Computed values

With HSE06 ΔSCF on r²SCAN geometries, we obtain for an O atom (neighbours Ga at 1.83 Å (which has 4 O), Ga at 1.84 Å (4 O), Zn at 2.03 Å (4 O)) in underdense amorphous InGaZnO4 of density 4.75 g/cm³ (defect-free, quenched sample 2) (remark: not checked against measurements; a learned potential made the glass) an EB(O 1s) − ⟨EB(O 1s, defect-free film)⟩ of 0.63 eV.
Calculations on Sc-doped wurtzite GaN with Sc on 37.5% of cation sites (stress-free, one quasi-random Ga30Sc18N48 cell, single domain) with r²SCAN+rVV10 (remark: not checked against measurements) yield a C11 of 280 GPa, a C12 of 142 GPa, a C13 of 128 GPa, a C33 of 217 GPa and a C44 of 76 GPa.
Calculations on nickel digermanide (Cmce) (r2SCAN structure, axes c < b < a) with r²SCAN+SOC + Boltzmann transport with a constant relaxation time (remark: the same calculation in r2SCAN missed its lab check on Hall coefficients for a constant mean free path) yield an ordinary RH at 295 K (H ∥ a, low-field limit, negative if electron-like) of 3.62 ×10⁻¹⁰ m³/C, a low-field ordinary Hall constant at 295 K for a field applied along the b direction (positive if hole-like) of -0.969 ×10⁻¹⁰ m³/C, an ordinary Hall coefficient R0 in the low-field limit (T = 295 K, H ∥ c, negative for electrons) of -1.58 ×10⁻¹⁰ m³/C and a direction-averaged ordinary low-field Hall coefficient RH at 295 K (negative for electrons) of 0.356 ×10⁻¹⁰ m³/C.
With r²SCAN+rVV10, we obtain for the reaction BH3(g) → BH2* + H* (dissociative adsorption; BH2 goes to the Sn atom and H to the Ge atom) at the two atoms of one dimer (bare Ge and bare Sn) on adsorbate-free Ge(001)-(2×1) (2.56 nm² cell) a TS distance between the B and Sn atoms that become bonded of 2.26 angstrom, a TS distance between the H and Ge atoms that become bonded of 1.57 angstrom, a TS bond length of the B–H bond that is cleaved of 1.95 angstrom and a lower bound on the imaginary frequency of the transition state of 456 cm⁻¹.